Calculated properties

Formula, Space group, Theory, Remark, Result
LaScMgZn, P4mm, DFT (r2SCAN), "metallic, and in good metals electrons carry most of the heat", bulk over shear modulus 1.99; longitudinal sound speed 4.17 km/s; transverse sound speed 2.29 km/s; mean sound speed 2.55 km/s; Debye temperature 261 K; minimum lattice thermal conductivity 0.57 W/(m K)
Co3Zn2, R-3m, DFT (r2SCAN), -, states at the Fermi level 0.55 per eV per atom
BaSr2Ag2Sn2, R-3m, DFT (r2SCAN), -, quadrupole coupling size (Sr) 22.3 MHz; highest NQR line (Sr) 3.72 MHz; field gradient Vzz (Ag) 15.7 ×10²¹ V/m²; field gradient's asymmetry (Ag) 0.00; field gradient Vzz (Sn) 0.13 ×10²¹ V/m²; field gradient's asymmetry (Sn) 0.00
WPdB, Cmcm, DFT (r2SCAN), -, absorption of a small sphere in water (400 to 700 nm) 12 μm²/μm³; absorption of a small sphere in water (700 to 1350 nm) 3.8 μm²/μm³
ZnPSeS2, C2/m, r2SCAN+rVV10, -, elastic constant (C11) 114 GPa; elastic constant (C12) 33.8 GPa; elastic constant (C13) 6.8 GPa; elastic constant (C22) 130 GPa; elastic constant (C23) 4.5 GPa; elastic constant (C33) 33.6 GPa
BaCa2Zn2Si2, R-3m, DFT (r2SCAN), -, nearest neighbours (Zn–Si) 2.56 Å; nearest neighbours (Ca–Zn) 2.97 Å; nearest neighbours (Ba–Si) 3.57 Å
Sr2LuCrO6, C2/m, r2SCAN+U, -, "electrons per atom (filled shells, O 2p) 5.0; band centre from the valence band top (filled shells, O 2p) -2.49 eV"
NaLi6BiO6, R-3m, DFT (r2SCAN), -, "electrons per atom (filled shells, Bi 6s) 1.0; band centre from the valence band top (filled shells, Bi 6s) -8.13 eV; electrons per atom (filled shells, Bi 6p) 1.2; band centre from the valence band top (filled shells, Bi 6p) -3.51 eV; electrons per atom (filled shells, O 2p) 5.3; band centre from the valence band top (filled shells, O 2p) -1.44 eV"